Simulation summary

| Compound | Symmetry | Theory | Result |
|---|---|---|---|
| Fe(SO4)2 | P1 | r2SCAN+U | elastic constant (C24) -2.4 GPa; elastic constant (C25) -3.4 GPa; elastic constant (C26) -0.5 GPa; elastic constant (C34) 2.7 GPa; elastic constant (C35) 1.9 GPa; elastic constant (C36) -2.8 GPa |
| Ba3RhCu | #11 | r²SCAN | elastic constant (C46) -2.6 GPa |
| Y2Fe2C3 | #12 | r²SCAN | elastic constant (C46) 13.6 GPa |
| YNiAg | #63 | r²SCAN | elastic constant (C44) 30.5 GPa; elastic constant (C55) 46.9 GPa; elastic constant (C66) 32.3 GPa |
| K2Na3AuO4 | #12 | r²SCAN | elastic constant (C11) 65.2 GPa; elastic constant (C12) 28.8 GPa; elastic constant (C13) 42.3 GPa; elastic constant (C22) 88.2 GPa; elastic constant (C23) 35.2 GPa; elastic constant (C33) 79.6 GPa |
| Zr3IrC | #63 | r²SCAN | elastic constant (C44) 50.5 GPa; elastic constant (C55) 84.9 GPa; elastic constant (C66) 99.4 GPa |
| RhV3S6 | P-1 | r²SCAN | elastic constant (C44) 71.3 GPa; elastic constant (C55) 69.2 GPa; elastic constant (C66) 56.2 GPa; elastic constant (C14) 1.2 GPa; elastic constant (C15) 4.8 GPa; elastic constant (C16) 3.7 GPa |
| 9R-barium iridium trioxide | #166 | r²SCAN | elastic constant (C11) 176 GPa; elastic constant (C12) 90.1 GPa; elastic constant (C13) 80.3 GPa; elastic constant (C33) 231 GPa; elastic constant (C44) 30.8 GPa; elastic constant (C14) -2.4 GPa |
| BaAg2SnTeSe3 | #1 | r2SCAN+rVV10 | elastic constant (C45) 1.4 GPa; elastic constant (C46) -4.7 GPa; elastic constant (C56) 2.4 GPa |
| vonsenite (Fe3O2(BO3)) | - | r2SCAN+U | elastic constant (C11) 294 GPa; elastic constant (C12) 126 GPa; elastic constant (C13) 119 GPa; elastic constant (C22) 343 GPa; elastic constant (C23) 113 GPa; elastic constant (C33) 229 GPa |
| Ca6RhBi2 | P-62m | r2SCAN+rVV10 | elastic constant (C11) 69.8 GPa; elastic constant (C12) 25.9 GPa; elastic constant (C13) 24.2 GPa; elastic constant (C33) 65.3 GPa; elastic constant (C44) 25.9 GPa |
| VMo | #65 | r²SCAN | elastic constant (C44) 119 GPa; elastic constant (C55) 74.3 GPa; elastic constant (C66) 35.4 GPa |
| MnPt8 | #71 | r²SCAN | elastic constant (C44) 89.4 GPa; elastic constant (C55) 100 GPa; elastic constant (C66) 56.0 GPa |
| La4Mn3TiO12 | #2 | r2SCAN+U | elastic constant (C44) 86.1 GPa; elastic constant (C55) 86.1 GPa; elastic constant (C66) 67.0 GPa; elastic constant (C14) 4.2 GPa; elastic constant (C15) 2.4 GPa; elastic constant (C16) -3.0 GPa |
| C14H8Cl4K2O5 | #15 | r2SCAN+rVV10 | elastic constant (C11) 38.6 GPa; elastic constant (C12) 16.8 GPa; elastic constant (C13) 12.1 GPa; elastic constant (C22) 16.5 GPa; elastic constant (C23) 17.0 GPa; elastic constant (C33) 29.1 GPa |
| Sr3Pt7Zn2 | #166 | r²SCAN | elastic constant (C11) 213 GPa; elastic constant (C12) 92.3 GPa; elastic constant (C13) 87.8 GPa; elastic constant (C33) 224 GPa; elastic constant (C44) 48.0 GPa; elastic constant (C14) 7.7 GPa |